Relaxed structures from a DFT study of these cases:
- O on N's site with added H near the interface of Si3N4 on the polar faces of GaN
- O on N's site near the interface of Si3N4 on the polar faces of GaN

They can include metastable forms and reference structures, such as a clean host or a free molecule. Learned potentials proposed many of the starting structures, and made any amorphous part.

A periodic cell (Ga75H22N145OSi50, charge +1, net moment 1 μB), relaxed in r2SCAN:
293
Lattice="11.4786 0 0 -0.4415 11.4701 0 -0.2932 -0.2245 23.9293" pbc="T T T"
H 7.238 10.302 0.025
N 10.159 1.233 0.445
N 0.032 6.63 0.547
N 9.183 4.406 0.689
N 1.686 0.434 0.842
N 6.991 1.969 0.802
N 3.838 2.715 0.842
N 0.762 3.568 0.839
N 6.131 4.983 0.767
N 2.167 8.859 0.83
N 10.537 9.637 0.783
N 4.302 11.093 0.784
N 3.057 5.778 0.87
N 8.303 7.356 0.93
N 5.264 8.081 0.896
N 7.415 10.405 1.014
Ga 8.737 2.502 1.247
Ga 10.134 7.841 1.345
Ga 9.23 10.975 1.312
Ga 6.527 0.276 1.446
Ga 0.402 1.681 1.355
Ga 5.69 3.174 1.408
Ga 10.95 4.876 1.418
Ga 4.753 6.263 1.413
Ga 1.784 7.032 1.362
Ga 0.841 10.184 1.381
Ga 3.372 0.903 1.454
Ga 2.582 4.086 1.463
Ga 7.845 5.561 1.46
Ga 3.916 9.34 1.491
Ga 6.997 8.616 1.558
N 0.356 1.744 3.335
N 8.794 2.509 3.27
N 10.966 4.833 3.341
N 10.104 7.848 3.313
N 9.218 10.941 3.297
N 6.531 0.2 3.402
N 3.472 0.95 3.407
N 5.652 3.263 3.372
N 2.569 4.004 3.409
N 7.873 5.552 3.384
N 4.815 6.319 3.388
N 1.692 7.093 3.352
N 3.908 9.367 3.413
N 0.814 10.125 3.359
N 7 8.614 3.466
Ga 1.68 0.452 3.981
Ga 10.091 1.243 3.981
Ga 7.011 1.999 3.954
Ga 3.899 2.736 4.024
Ga 0.802 3.511 3.992
Ga 9.21 4.27 3.979
Ga 6.101 5.032 4.018
Ga 3.023 5.808 3.976
Ga -0.051 6.603 4.008
Ga 8.349 7.336 4.011
Ga 2.119 8.865 4.016
Ga 10.53 9.649 3.965
Ga 7.453 10.431 3.998
Ga 5.226 8.086 4.053
Ga 4.342 11.16 4.052
N 10.093 1.234 5.948
N 7.006 1.99 5.932
N 9.212 4.28 5.939
N 3.02 5.807 5.947
N 10.526 9.649 5.933
N 1.685 0.458 5.961
N 3.9 2.744 5.979
N 0.808 3.512 5.953
N 6.115 5.035 5.968
N -0.064 6.581 5.961
N 8.339 7.346 5.964
N 5.223 8.099 5.995
N 2.126 8.879 5.971
N 7.45 10.417 5.957
N 4.341 11.162 6.001
Ga 6.557 0.213 6.592
Ga 3.443 0.967 6.616
Ga 0.379 1.734 6.616
Ga 8.761 2.495 6.579
Ga 5.67 3.243 6.586
Ga 2.575 4.025 6.593
Ga 10.981 4.788 6.584
Ga 7.881 5.553 6.558
Ga 4.78 6.301 6.592
Ga 1.714 7.088 6.586
Ga 10.108 7.877 6.574
Ga 6.998 8.631 6.561
Ga 3.889 9.376 6.606
Ga 0.806 10.154 6.613
Ga 9.215 10.923 6.582
N 8.756 2.508 8.54
N 5.666 3.239 8.544
N 10.993 4.788 8.545
N 7.878 5.576 8.52
N 4.784 6.29 8.546
N 1.719 7.091 8.535
N 10.118 7.884 8.541
N 6.986 8.627 8.528
N 9.215 10.945 8.539
N 6.547 0.196 8.563
N 3.443 0.967 8.577
N 0.392 1.732 8.596
N 2.577 4.021 8.557
N 3.886 9.361 8.552
N 0.805 10.148 8.595
Ga 8.337 7.364 9.049
Ga 9.209 4.302 9.123
Ga 6.117 5.017 9.148
Ga -0.042 6.59 9.126
Ga 5.218 8.082 9.128
Ga 10.089 1.245 9.189
Ga 6.992 1.983 9.183
Ga 3.894 2.751 9.211
Ga 0.837 3.513 9.238
Ga 3.01 5.799 9.193
Ga 2.127 8.863 9.22
Ga 7.452 10.412 9.176
Ga 4.316 11.145 9.173
Ga 1.705 0.444 9.28
Ga 10.529 9.693 9.268
H 8.879 9.199 10.085
N 10.063 1.246 11.134
N 9.195 4.354 11.052
N 6.131 4.989 11.104
N 2.998 5.803 11.142
N -0.072 6.64 11.053
O 8.325 7.338 11.056
N 5.252 8.041 11.07
N 4.277 11.095 11.113
N 6.994 1.967 11.156
N 3.893 2.762 11.169
N 0.825 3.532 11.239
N 2.148 8.834 11.181
N 7.431 10.4 11.176
N 1.721 0.435 11.266
N 10.572 9.767 11.358
Ga 6.463 0.175 11.724
Ga 8.776 2.562 11.699
Ga 10.964 4.865 11.66
Ga 4.783 6.249 11.711
Ga 6.942 8.635 11.732
Ga 5.657 3.21 11.781
Ga 7.839 5.54 11.754
Ga 1.682 7.054 11.819
Ga 10.183 7.931 11.77
Ga 3.93 9.287 11.752
Ga 3.49 0.971 11.866
Ga 0.353 1.715 11.856
Ga 2.6 4.052 11.93
Ga 9.131 11.024 11.911
Ga 0.967 10.125 12.037
H 3.761 1.117 13.444
H 0.204 1.513 13.39
N 8.953 2.95 13.548
N 6.106 -0.009 13.553
N 10.804 5.196 13.589
N 8.096 5.769 13.626
N 5.018 6.09 13.599
N 9.994 7.805 13.629
N 6.989 8.252 13.575
N 1.401 7.131 13.737
N 4.066 8.673 13.738
N 2.949 4.273 13.8
N 9.034 -0.01 13.939
N 5.579 3.129 13.863
H -0.006 4.527 14.01
N 1.582 9.816 13.965
H 6.55 3.376 14.09
Si 9.167 4.564 14.09
H 4.273 9.608 14.127
Si 8.403 7.411 14.159
Si 5.491 7.594 14.2
Si -0.208 6.824 14.279
Si 4.554 4.638 14.362
H 0.451 2.649 14.46
Si 2.39 8.333 14.488
H 9.332 10.968 14.499
Si 5.595 1.323 14.585
Si 6.964 11.178 14.628
Si 8.84 1.717 14.718
N 0.551 3.397 15.151
N 7.26 1.374 15.278
Si 2.176 3.899 15.272
Si 0.9 10.595 15.259
N 1.522 0.802 15.505
N 10.673 10.636 15.676
N 3.372 2.731 15.845
N 9.207 4.323 15.752
N 4.658 0.45 15.905
N 10.101 1.831 15.91
N 5.699 7.643 15.903
N 8.47 7.851 15.854
N 6.594 10.165 15.924
N -0.387 6.783 16.017
N 4.711 4.826 16.087
Si 10.619 3.453 16.183
N 2.81 8.034 16.168
Si -0.1 0.797 16.288
Si 3.021 1.171 16.283
H 9.041 5.106 16.372
N 1.954 5.251 16.396
Si 7.042 8.583 16.451
Si 9.806 7.578 16.906
Si 4.379 7.918 16.905
N 1.291 10.017 16.895
Si 5.274 10.857 16.925
Si 4.54 3.334 16.986
H 6.431 2.06 17.073
Si 3.448 5.387 17.206
Si 0.504 5.744 17.162
Si -0.362 10.189 17.302
N 4.251 9.568 17.528
N 11.078 4.204 17.618
Si 2.514 9.16 17.61
N 5.697 2.353 17.722
H 6.814 6.036 17.84
N 2.592 1.347 17.928
N 10.301 8.909 17.941
N -0.142 0.308 18.004
N 9.398 6.425 18.09
N 4.068 6.691 18.102
N 6.854 0.112 18.173
N 3.495 3.994 18.197
N 7.089 8.76 18.157
H 2.054 0.603 18.347
N 0.607 6.744 18.59
H 8.734 2.134 18.679
Si 7.927 5.981 18.801
Si 2.673 2.723 18.94
Si 7.374 10.354 18.887
N 9.648 2.197 19.119
Si 10.064 3.878 19.061
Si 5.912 1.267 19.158
N 8.358 4.417 19.341
N 2.11 8.843 19.339
Si 10.365 0.677 19.424
Si 10.569 6.504 19.378
N 8.981 10.665 19.505
Si 10.111 9.289 19.65
Si 6.505 8.117 19.727
Si 4.281 6.268 19.831
Si 1.608 7.262 19.948
N 4.978 -0.076 19.953
N 1.301 3.021 19.968
N 3.821 2.29 20.117
N 10.933 4.971 20.08
N 5.43 4.893 20.168
N 2.568 5.853 20.273
N 7.501 6.853 20.252
N 9.899 7.763 20.32
N 4.896 7.916 20.275
N 6.642 9.747 20.322
N 6.405 2.464 20.373
Si 7.118 4.029 20.443
N 2.144 0.314 20.509
Si 1.129 4.647 20.618
N -0.026 9.883 20.598
Si 1.72 10.059 20.588
Si 3.778 0.732 20.799
Si 4.899 3.36 20.759
Si 4.782 9.729 20.81
N 10.99 0.93 21.138
Si 1.131 1.591 21.059
H -0.386 10.695 21.117
Si 8.696 7.366 21.477
H 0.166 8.228 21.524
N 0.706 7.364 21.564
N 3.138 9.871 21.681
Si 7.262 10.089 21.923
N 8.364 0.281 22.147
N 7.364 4.298 22.179
N 0.777 4.826 22.326
N 8.208 8.741 22.326
N 4.517 3.633 22.416
N 9.549 6.022 22.367
N 5.531 10.141 22.41
H 7.561 0.824 22.488
N 4.079 0.935 22.476
Si 9.803 1.256 22.501
N 1.676 2.296 22.541
N 10.121 3.031 22.522
H 5.495 6.119 22.566
Si -0.161 6.234 22.652
Si 8.97 4.393 22.84
Si 5.786 4.721 22.945
Si 3.429 2.402 23.049
Si 0.381 3.349 23.045
Si 4.052 10.824 22.963
H 1.933 8.632 23.738
H 10.171 9.395 23.691
H 7.954 7.286 23.848
H 5.009 7.911 23.806

A periodic cell (Ga75H22N145OSi50), relaxed in r2SCAN:
293
Lattice="11.4786 0 0 -0.4415 11.4701 0 -0.2932 -0.2245 23.9293" pbc="T T T"
H 7.228 10.284 0.021
N 10.159 1.228 0.44
N 0.032 6.624 0.545
N 9.181 4.399 0.686
N 1.686 0.427 0.828
N 6.992 1.961 0.794
N 3.839 2.71 0.839
N 0.762 3.561 0.836
N 6.131 4.975 0.765
N 2.168 8.851 0.82
N 10.537 9.629 0.774
N 4.299 11.089 0.781
N 3.059 5.77 0.855
N 8.301 7.348 0.926
N 5.263 8.073 0.891
N 7.413 10.396 1.007
Ga 8.737 2.493 1.252
Ga 10.132 7.835 1.343
Ga 9.229 10.965 1.306
Ga 6.527 0.268 1.444
Ga 0.403 1.671 1.353
Ga 5.692 3.166 1.408
Ga 10.948 4.867 1.417
Ga 4.752 6.255 1.413
Ga 1.788 7.024 1.356
Ga 0.841 10.177 1.374
Ga 3.369 0.897 1.453
Ga 2.584 4.082 1.462
Ga 7.844 5.554 1.462
Ga 3.915 9.333 1.486
Ga 6.996 8.607 1.56
N 0.354 1.729 3.328
N 8.794 2.496 3.27
N 10.964 4.819 3.335
N 1.697 7.082 3.339
N 10.103 7.838 3.304
N 0.814 10.115 3.347
N 9.216 10.929 3.284
N 6.53 0.188 3.395
N 3.471 0.94 3.401
N 5.653 3.253 3.367
N 2.57 3.994 3.402
N 7.873 5.54 3.381
N 4.815 6.305 3.382
N 3.907 9.356 3.404
N 7 8.602 3.463
Ga 1.679 0.439 3.983
Ga 10.09 1.224 3.984
Ga 7.008 1.985 3.956
Ga 3.9 2.725 4.025
Ga 0.803 3.495 3.987
Ga 9.207 4.258 3.983
Ga 6.102 5.02 4.024
Ga 3.024 5.798 3.98
Ga -0.047 6.592 3.995
Ga 8.349 7.324 4.015
Ga 2.119 8.855 4.012
Ga 10.529 9.642 3.961
Ga 7.454 10.42 4.001
Ga 4.342 11.148 4.05
Ga 5.223 8.073 4.053
N 10.091 1.203 5.948
N 6.999 1.972 5.924
N 0.811 3.49 5.94
N 9.211 4.263 5.94
N 3.022 5.791 5.944
N -0.056 6.567 5.932
N 10.526 9.643 5.916
N 1.684 0.445 5.954
N 3.902 2.731 5.973
N 6.117 5.021 5.968
N 8.341 7.33 5.958
N 5.216 8.081 5.985
N 2.123 8.867 5.959
N 7.451 10.403 5.951
N 4.34 11.148 5.991
Ga 6.555 0.193 6.601
Ga 3.443 0.952 6.615
Ga 0.375 1.716 6.619
Ga 8.756 2.466 6.566
Ga 5.671 3.231 6.597
Ga 2.576 4.008 6.592
Ga 10.993 4.778 6.562
Ga 7.879 5.543 6.578
Ga 4.783 6.284 6.605
Ga 1.713 7.077 6.582
Ga 10.12 7.866 6.561
Ga 6.992 8.617 6.564
Ga 3.887 9.362 6.605
Ga 0.801 10.14 6.618
Ga 9.211 10.891 6.614
N 8.748 2.462 8.515
N 5.665 3.222 8.543
N 11.015 4.778 8.51
N 7.888 5.554 8.547
N 1.718 7.081 8.525
N 10.145 7.886 8.488
N 6.977 8.609 8.503
N 3.88 9.349 8.542
N 6.542 0.173 8.56
N 3.437 0.951 8.565
N 0.377 1.714 8.593
N 2.575 4 8.55
N 4.786 6.267 8.552
N 0.803 10.137 8.587
N 9.203 10.882 8.578
Ga 9.237 4.254 9.039
Ga -0.053 6.589 9.116
Ga 8.363 7.37 9.05
Ga 5.218 8.069 9.126
Ga 10.076 1.202 9.195
Ga 6.981 1.958 9.187
Ga 3.891 2.73 9.214
Ga 0.835 3.495 9.236
Ga 6.119 4.994 9.211
Ga 3 5.784 9.181
Ga 2.123 8.855 9.216
Ga 7.433 10.369 9.216
Ga 4.31 11.131 9.175
Ga 1.699 0.429 9.277
Ga 10.531 9.653 9.3
O 8.644 8.086 10.74
N 9.331 4.218 10.964
N -0.089 6.638 11.047
N 10.038 1.235 11.136
N 5.934 4.868 11.133
H 8.694 5.012 11.143
N 2.917 5.789 11.13
N 5.198 8.05 11.06
N 4.255 11.095 11.113
N 6.968 1.946 11.157
N 3.834 2.704 11.165
N 0.825 3.512 11.239
N 2.128 8.837 11.179
N 7.382 10.398 11.182
N 1.704 0.438 11.251
N 10.623 9.815 11.357
Ga 6.451 0.142 11.73
Ga 8.736 2.526 11.714
Ga 11.008 4.867 11.672
Ga 4.672 6.258 11.672
Ga 7.012 8.519 11.674
Ga 3.915 9.292 11.74
Ga 0.33 1.697 11.847
Ga 5.59 3.136 11.787
Ga 1.644 7.066 11.812
Ga 10.191 7.984 11.758
Ga 3.455 0.944 11.874
Ga 2.593 4.026 11.92
Ga 9.106 10.982 11.858
Ga 0.951 10.142 12.022
Ga 7.275 5.988 12.054
H 3.692 1.087 13.448
H 0.19 1.518 13.387
N 6.085 0.009 13.567
N 8.904 2.961 13.553
N 10.754 5.196 13.59
N 5.049 6.115 13.57
N 9.976 7.803 13.623
N 6.997 8.324 13.618
N 1.382 7.129 13.74
N 4.053 8.68 13.745
N 2.963 4.3 13.792
N 9.014 0 13.941
N 5.566 3.118 13.877
N 8.01 5.78 13.856
H -0.065 4.521 14.019
N 1.579 9.816 13.969
H 6.549 3.357 14.059
Si 9.113 4.57 14.125
H 4.247 9.622 14.121
Si 8.398 7.441 14.211
Si 5.497 7.636 14.199
Si 4.57 4.658 14.347
Si -0.233 6.826 14.274
H 0.462 2.654 14.45
Si 2.378 8.333 14.486
H 9.314 10.969 14.479
Si 5.604 1.333 14.607
Si 6.951 11.171 14.624
Si 8.829 1.716 14.719
N 0.561 3.406 15.138
N 7.256 1.372 15.3
Si 2.184 3.916 15.259
Si 0.902 10.593 15.262
N 1.518 0.802 15.508
N 10.677 10.626 15.687
N 3.366 2.741 15.844
N 9.224 4.287 15.782
N 4.651 0.462 15.922
N 10.112 1.826 15.898
N 5.701 7.652 15.91
N 8.49 7.921 15.889
N 6.577 10.181 15.94
N -0.394 6.787 16.022
N 4.709 4.839 16.079
Si 10.64 3.442 16.185
N 2.808 8.037 16.173
Si -0.103 0.787 16.281
Si 3.015 1.181 16.282
H 9.047 5.078 16.388
N 1.955 5.261 16.391
Si 7.037 8.605 16.459
Si 9.814 7.595 16.921
Si 4.379 7.926 16.905
N 1.3 10.029 16.906
Si 5.265 10.868 16.933
Si 4.54 3.344 16.976
H 6.43 2.069 17.073
Si 3.449 5.397 17.2
Si 0.504 5.748 17.159
Si -0.352 10.192 17.312
N 4.249 9.573 17.539
N -0.381 4.199 17.623
Si 2.515 9.162 17.613
N 5.697 2.368 17.723
H 6.817 6.045 17.841
N 2.585 1.358 17.928
N -0.142 0.312 18.008
N 10.324 8.913 17.966
N 9.402 6.432 18.098
N 4.068 6.697 18.104
N 6.855 0.123 18.184
N 3.497 4.004 18.193
N 7.082 8.77 18.168
H 2.043 0.616 18.343
N 0.61 6.742 18.594
H 8.742 2.138 18.659
Si 7.93 5.988 18.802
Si 2.673 2.734 18.935
Si 7.372 10.362 18.894
N 9.647 2.202 19.119
Si 10.068 3.882 19.055
Si 5.911 1.277 19.157
N 8.359 4.422 19.34
N 2.107 8.846 19.346
Si 10.365 0.682 19.422
Si 10.571 6.509 19.383
N 8.981 10.669 19.513
Si 6.504 8.124 19.731
Si 10.116 9.295 19.664
Si 4.28 6.273 19.829
Si 1.609 7.263 19.95
N 4.976 -0.07 19.954
N 1.303 3.026 19.969
N 3.82 2.297 20.114
N 10.931 4.973 20.083
N 5.431 4.899 20.169
N 2.57 5.856 20.277
N 7.501 6.858 20.254
N 9.903 7.767 20.33
N 4.896 7.92 20.28
N 6.641 9.753 20.329
N 6.404 2.471 20.374
Si 7.119 4.034 20.441
N 2.144 0.317 20.508
Si 1.129 4.65 20.618
N -0.025 9.886 20.622
Si 1.72 10.061 20.593
Si 3.776 0.739 20.796
Si 4.898 3.365 20.758
Si 4.781 9.734 20.811
N 10.99 0.935 21.137
Si 1.132 1.595 21.056
H -0.382 10.703 21.134
Si 8.696 7.369 21.479
H 0.171 8.228 21.531
N 0.708 7.361 21.569
N 3.138 9.873 21.684
Si 7.261 10.094 21.926
N 8.363 0.285 22.148
N 7.364 4.299 22.178
N 0.776 4.825 22.326
N 8.206 8.745 22.327
N 4.516 3.635 22.415
N 9.547 6.022 22.368
N 5.529 10.146 22.412
H 7.564 0.824 22.505
N 4.079 0.938 22.472
Si 9.803 1.257 22.501
N 1.677 2.297 22.539
N 10.121 3.031 22.521
H 5.496 6.117 22.568
Si -0.162 6.232 22.654
Si 8.969 4.391 22.841
Si 5.787 4.719 22.946
Si 3.428 2.402 23.048
Si 0.382 3.348 23.044
Si 4.049 10.826 22.963
H 1.935 8.625 23.727
H 10.169 9.386 23.682
H 7.949 7.274 23.845
H 5.01 7.9 23.801

A periodic cell (Ga75H22N145OSi50), relaxed in r2SCAN:
293
Lattice="11.4786 0 0 -0.4415 11.4701 0 -0.2932 -0.2245 23.9293" pbc="T T T"
H 7.24 10.286 0.016
N 10.151 1.221 0.439
N 0.023 6.618 0.54
N 9.172 4.393 0.682
N 1.68 0.421 0.832
N 6.984 1.954 0.79
N 3.83 2.703 0.835
N 0.753 3.557 0.832
N 6.123 4.969 0.761
N 2.163 8.845 0.819
N 10.531 9.623 0.773
N 4.294 11.081 0.776
N 3.053 5.765 0.856
N 8.295 7.343 0.923
N 5.258 8.067 0.886
N 7.41 10.392 1.005
Ga 8.729 2.488 1.244
Ga 0.397 1.668 1.347
Ga 10.126 7.828 1.339
Ga 9.225 10.961 1.307
Ga 6.521 0.262 1.439
Ga 3.366 0.89 1.447
Ga 5.684 3.159 1.402
Ga 10.94 4.863 1.411
Ga 4.746 6.251 1.409
Ga 1.778 7.018 1.351
Ga 0.836 10.17 1.372
Ga 2.576 4.075 1.457
Ga 7.836 5.548 1.455
Ga 3.912 9.327 1.484
Ga 6.99 8.603 1.551
N 0.353 1.729 3.323
N 8.79 2.492 3.261
N 10.961 4.818 3.331
N 1.69 7.077 3.336
N 10.099 7.832 3.303
N 0.812 10.11 3.347
N 9.216 10.925 3.287
N 6.529 0.185 3.393
N 3.473 0.935 3.396
N 5.651 3.247 3.364
N 2.568 3.991 3.4
N 7.868 5.536 3.376
N 4.812 6.307 3.381
N 3.909 9.352 3.403
N 6.997 8.601 3.456
Ga 1.68 0.439 3.971
Ga 10.089 1.226 3.976
Ga 7.008 1.982 3.955
Ga 3.897 2.721 4.02
Ga 0.8 3.495 3.985
Ga 9.205 4.253 3.973
Ga 6.096 5.016 4.016
Ga 3.021 5.796 3.973
Ga -0.052 6.587 3.998
Ga 8.342 7.321 4.006
Ga 2.121 8.848 4.005
Ga 10.528 9.634 3.96
Ga 7.451 10.415 3.996
Ga 5.226 8.073 4.055
Ga 4.342 11.145 4.051
N 1.691 0.447 5.939
N 10.094 1.213 5.937
N 7.007 1.97 5.928
N 0.811 3.496 5.939
N 9.21 4.259 5.926
N 3.023 5.795 5.938
N -0.06 6.563 5.942
N 10.528 9.629 5.919
N 7.451 10.399 5.948
N 3.903 2.728 5.969
N 6.111 5.017 5.961
N 8.33 7.326 5.951
N 5.228 8.087 5.994
N 2.136 8.86 5.95
N 4.347 11.146 5.997
Ga 6.564 0.191 6.605
Ga 3.447 0.951 6.615
Ga 0.382 1.716 6.608
Ga 8.765 2.473 6.581
Ga 5.672 3.224 6.588
Ga 2.579 4.012 6.585
Ga 10.979 4.77 6.572
Ga 7.88 5.531 6.553
Ga 4.782 6.289 6.594
Ga 1.714 7.077 6.583
Ga 10.102 7.849 6.559
Ga 7.002 8.621 6.576
Ga 3.89 9.361 6.612
Ga 0.817 10.139 6.59
Ga 9.215 10.902 6.588
N 8.765 2.476 8.533
N 5.671 3.219 8.541
N 2.588 4.013 8.541
N 10.99 4.768 8.521
N 7.877 5.543 8.509
N 4.791 6.284 8.543
N 1.716 7.084 8.527
N 10.096 7.846 8.506
N 7.007 8.622 8.544
N 0.829 10.137 8.543
N 9.225 10.899 8.533
N 6.566 0.172 8.57
N 3.454 0.951 8.569
N 0.398 1.715 8.574
N 3.89 9.347 8.553
Ga 8.331 7.331 9.036
Ga 9.213 4.27 9.122
Ga 6.116 4.999 9.146
Ga -0.048 6.57 9.113
Ga 5.228 8.079 9.14
Ga 10.103 1.206 9.196
Ga 7.001 1.961 9.192
Ga 3.896 2.736 9.208
Ga 0.842 3.502 9.214
Ga 3.011 5.794 9.191
Ga 2.122 8.862 9.237
Ga 10.552 9.633 9.186
Ga 7.487 10.402 9.226
Ga 4.331 11.131 9.181
Ga 1.708 0.423 9.269
N -0.062 6.592 11.034
O 8.32 7.339 11.014
N 10.1 1.246 11.126
N 9.196 4.33 11.05
N 6.132 4.982 11.097
N 3.006 5.81 11.136
N 5.255 8.051 11.077
N 10.552 9.608 11.099
N 4.311 11.087 11.117
N 1.725 0.43 11.241
N 7.004 1.952 11.16
N 3.895 2.753 11.163
N 0.846 3.546 11.188
N 2.112 8.859 11.195
N 7.535 10.396 11.204
Ga 10.972 4.837 11.649
Ga 6.527 0.139 11.741
Ga 8.793 2.523 11.713
Ga 7.844 5.532 11.736
Ga 4.79 6.254 11.704
Ga 10.169 7.88 11.704
Ga 6.959 8.659 11.729
Ga 3.495 0.948 11.846
Ga 0.384 1.734 11.837
Ga 5.663 3.196 11.776
Ga 1.674 7.066 11.807
Ga 3.901 9.288 11.755
Ga 2.6 4.054 11.913
Ga 9.378 10.978 11.976
Ga 0.8 10.156 12.064
H 10.783 11.01 13.012
H 3.783 1.131 13.441
H 0.314 1.756 13.373
N 6.074 -0.008 13.559
N 8.914 2.942 13.564
N 10.79 5.183 13.579
N 8.09 5.773 13.609
N 5.004 6.083 13.595
N 9.987 7.803 13.584
N 6.975 8.242 13.568
N 1.393 7.114 13.731
N 4.054 8.663 13.743
N 5.545 3.136 13.843
N 2.922 4.267 13.794
N 8.944 0.035 14.038
H -0.021 4.524 14.014
N 1.573 9.794 13.987
H 6.514 3.366 14.091
Si 9.149 4.559 14.081
Si 8.398 7.417 14.137
H 4.258 9.6 14.127
Si 5.479 7.589 14.193
Si 4.53 4.633 14.348
Si -0.222 6.822 14.255
H 0.415 2.677 14.45
Si 2.373 8.326 14.488
H 9.258 10.995 14.539
Si 5.518 1.321 14.565
Si 6.906 11.209 14.668
Si 8.772 1.719 14.754
N 0.524 3.401 15.173
Si 0.851 10.584 15.247
N 7.165 1.411 15.309
Si 2.15 3.894 15.267
N 1.47 0.795 15.503
N 9.186 4.337 15.748
N 10.634 10.621 15.708
N 3.341 2.714 15.839
N 8.46 7.864 15.839
N 4.601 0.425 15.906
N 10.053 1.839 15.941
N 5.683 7.631 15.902
N 6.54 10.16 15.934
N -0.405 6.786 16.004
N 4.686 4.808 16.079
Si 10.589 3.455 16.187
N 2.792 8.02 16.174
Si -0.149 0.789 16.287
Si 2.972 1.154 16.279
H 9.029 5.128 16.358
N 1.936 5.246 16.397
Si 7.021 8.582 16.439
Si 9.791 7.586 16.896
Si 4.362 7.908 16.903
N 1.275 10.024 16.902
Si 5.228 10.846 16.925
H 6.381 2.029 17.047
Si 4.511 3.315 16.976
Si 3.432 5.376 17.2
Si 0.483 5.744 17.15
Si -0.372 10.191 17.318
N 4.228 9.55 17.544
N 11.05 4.208 17.622
Si 2.49 9.15 17.602
N 5.665 2.334 17.717
H 6.792 6.031 17.835
N 2.556 1.341 17.928
N -0.163 0.309 18.018
N 10.292 8.903 17.951
N 9.377 6.431 18.081
N 4.058 6.675 18.1
N 6.833 0.101 18.172
N 3.474 3.983 18.193
N 7.077 8.749 18.151
H 2 0.606 18.338
N 0.588 6.736 18.586
H 8.727 2.129 18.659
Si 7.91 5.979 18.791
Si 2.646 2.717 18.935
Si 7.355 10.345 18.879
Si 5.898 1.258 19.146
N 9.623 2.195 19.136
Si 10.045 3.875 19.06
N 8.338 4.415 19.333
N 2.089 8.833 19.339
Si 10.343 0.672 19.427
Si 10.548 6.502 19.367
N 8.959 10.658 19.511
Si 6.486 8.109 19.718
Si 10.092 9.283 19.652
Si 4.262 6.26 19.824
N 4.958 -0.079 19.95
Si 1.588 7.253 19.942
N 1.272 3.014 19.964
N 3.784 2.29 20.126
N 10.909 4.97 20.08
N 5.412 4.886 20.166
N 7.482 6.845 20.247
N 2.548 5.844 20.269
N 9.882 7.755 20.321
N 4.878 7.907 20.272
N 6.622 9.738 20.315
N 6.381 2.459 20.363
Si 7.098 4.023 20.433
N 2.124 0.303 20.511
Si 1.106 4.641 20.611
N -0.046 9.873 20.606
Si 1.701 10.048 20.586
Si 3.757 0.728 20.794
Si 4.877 3.353 20.752
Si 4.763 9.722 20.801
N 10.973 0.92 21.141
Si 1.113 1.583 21.055
H -0.403 10.689 21.121
Si 8.677 7.357 21.471
H 0.151 8.22 21.524
N 0.69 7.355 21.564
N 3.122 9.86 21.678
Si 7.244 10.081 21.913
N 8.347 0.272 22.148
N 7.351 4.286 22.171
N 0.76 4.817 22.321
N 8.188 8.732 22.32
N 4.505 3.623 22.413
N 9.53 6.014 22.366
N 5.515 10.133 22.402
H 7.548 0.81 22.503
N 4.064 0.925 22.471
Si 9.789 1.246 22.498
N 1.662 2.288 22.536
N 10.108 3.022 22.519
H 5.484 6.107 22.563
Si -0.178 6.225 22.646
Si 8.956 4.382 22.834
Si 5.775 4.709 22.94
Si 3.416 2.393 23.043
Si 0.369 3.34 23.04
Si 4.037 10.814 22.955
H 1.931 8.62 23.727
H 10.164 9.382 23.681
H 7.946 7.271 23.841
H 5.003 7.896 23.796
